Calculated properties

SevenNet-0 (machine-learned potential) run on trigonal CaBiPO₆ (P312) (remark: without LO-TO splitting) finished: highest optical phonon frequency at Γ = 665 cm-1
PBEsol run on Ti2Mo2C3 (R-3m) finished: volume = 11.2 Å³/atom